* Cs$_{2}$Li$_{4}$ReO$_{6}$ (space group P$\bar{3}$m1, No. 164), with the lattice vectors of Cs$_{2}$Li$_{4}$UO$_{6}$: r²SCAN (remark: doubtful: two programs disagree under PBEsol) max. atomic spin moment m$_{s}$ 0.450 μ_B